Computed values

crystal	system	theory	remark	result
alpha-cobalt	substitutional Mo atom (Mo_Co)	RPBE	this method missed its lab check	P_min, lowest principal value of the elastic dipole tensor P_ij (P > 0 for expansion) 3.4 eV; intermediate principal elastic dipole component (sign convention: positive = expansive) 4.9 eV; P_1 (elastic dipole principal values ordered P_1 ≥ P_2 ≥ P_3, positive for dilatation of the crystal) 4.9 eV
clean (0001) facet of Ru	reaction [C5H14NSi]* + Ta(NtBu)(NMe2)3 → NMe2* + [C5H14NSi]Ta(NtBu)(NMe2)2* (Ta(NtBu)(NMe2)3 = (tert-butylimido)tris(dimethylamido)tantalum) at a full inhibitor layer of (dimethylamino)trimethylsilane (bound by SiMe3(NMe2) → SiC5H14N* + ½ H2; 1.9 per nm²), 1.57 nm² cell, gas at 10 Pa	transition-state theory on rev-vdW-DF2//r2SCAN+rVV10	not checked against measurements; from a constrained structure, not a true saddle; the final products' energy is unknown; with estimated vibrations	common logarithm of the net per-site reaction rate in s⁻¹ at 150 °C, competition from other reactions ignored -37.7; common logarithm of the net per-site reaction rate in s⁻¹ at 250 °C, competition from other reactions ignored -31.8; common logarithm of the net per-site reaction rate in s⁻¹ at 350 °C, competition from other reactions ignored -27.7
bare Ge(100), with buckled dimers (p(2×2))	etch step (*Ge)2(*GeCl)GeCl → (*Ge)2GeCl2 + *Ge (Cl moving from its neighbour; once the site has reacted with 1 Cl2), 1.28 nm² cell	HSE06-D3(BJ)//r2SCAN+rVV10	not checked against measurements; other bonds change too; the product isn't quite the equation's	reaction energy 0.31 eV
gas-phase dissociative electron attachment e⁻ + Al(NMe3) → Al⁻ + NMe3	-	PBE0-D3(BJ)//ωB97X-D3(BJ)	not checked against measurements	minimum energy thermochemically required for the reaction at 0 K 0.21 eV
fluorinated α-Al₂O₃(0001) with 15.3 F/nm²	ligand transfer F* + AlCl(CH3)2 → Cl* + AlF(CH3)2, which hands Cl to a top Al atom (originally bonded to 3 O and 3 F; already with 1 Cl in place of as many F), 1.37 nm² cell	transition-state theory on HSE06-D3(BJ)//r2SCAN+rVV10	r2SCAN+rVV10 missed its lab check on barriers; a lower path may exist; a surface atom is also pulled from its site; the products lie above the transition state	log10 of the rate per vacant site in s⁻¹ for barrier crossing from the gas phase, 1 Torr and 150 °C -12.7; log10 of the rate per vacant site in s⁻¹ for barrier crossing from the gas phase, 1 Torr and 250 °C -10.3; log10 of the rate per vacant site in s⁻¹ for barrier crossing from the gas phase, 1 Torr and 350 °C -8.6; log10 k_ads→TS (s⁻¹) at 150 °C, adsorbed state as reactant -5.8; log10 k_ads→TS (s⁻¹) at 250 °C, adsorbed state as reactant -2.5; log10 k_ads→TS (s⁻¹) at 350 °C, adsorbed state as reactant -0.2
methyl-terminated amorphous SiO₂ with residual OH (2.8 Si-CH₃ and 1.4 OH per nm²), a model of SiOCH	benzotriazole adsorbed, 1.45 nm² cell, gas at 10 Pa	transition-state theory on r2SCAN+rVV10	not checked against measurements; one patch of a glass that a learned potential made; the slab may have a lower form	lg θ_eq for molecular adsorption at 250 °C, with no reactions considered -5.2
BCl3 adsorbed on fluorinated rutile SnO2(110), with 4.7 terminal F and 4.7 bridging F per nm²	coverage 0.78 per nm², reacted: split into BFCl2 (with F from the surface, unbound) and Cl (on Sn), 1 B-Cl bond opened	HSE06-D3//r2SCAN+rVV10	not checked against measurements; depends on the slab's thickness; other products may be lower	reactive chemisorption energy, gas-phase reference (negative = exothermic) -1.33 eV
c-silicon	C–Al defect pair (Cᵢ–Al_Si), charge 0, spin 1/2, about C2v symmetry, nucleus: C with 2 Si at 1.82 Å and 1 Al at 1.88 Å, part of the defect and with the most spin	DD-PBE0 on HSE06 geometries	-	isotropic ¹³C hyperfine coupling constant 43.2 MHz; b(¹³C) (where A∥ = a + 2b) 45.2 MHz; net spin within the atom's Voronoi cell 0.521 electrons
anatase-type TiO₂ with Ti-site co-doping by 2 Sc and 1 W per 8 formula units	lowest arrangement found, stress-free, space group Cm, the ideal anatase cell's axes a ≤ b	r2SCAN+rVV10	not checked against measurements; functionals disagree on whether it's polar; the cell is polar, so this may be a frozen ferroelectric's response; includes local shifts around the defects	ionic polarisation using formal charges 2.8 μC/cm²
interstitial H in amorphous InGaZnO4	mean over sites	DFT (r2SCAN)	a learned potential made the glass; not checked against measurements; leaves out levels buried in the valence band, so may be too shallow; some of its traps are shallow in r2SCAN, and may ionise in a larger cell	filled Kohn-Sham defect level relative to the conduction band minimum (charge -1, as a hydroxyl beside two trapped electrons) -0.32 eV
dissociation of gaseous Zr(SiH₃)Cl₃ into ZrCl₃ and SiH₃	-	ωB97M-V//ωB97X-D3(BJ)	not checked against measurements	dissociation energy at 0 K 2.34 eV
elementary step CNC(CH₃)(O)NC* + * → CH₃C(O)NC* + CN* on Rh(111)	-	RPBE//rev-vdW-DF2	not checked against measurements	ΔE_r (each adsorbed species calculated separately) -0.95 eV